{"formula": "tetragonal AlLuOY2", "sg": "P4/mmm, tetragonal", "xc": "r²SCAN", "remark": "doubtful: the cell and its end members may not have kept one structure", "energy of mixing from Y3AlO and Lu3AlO in the Pm-3m structure [meV/atom]": -0.121}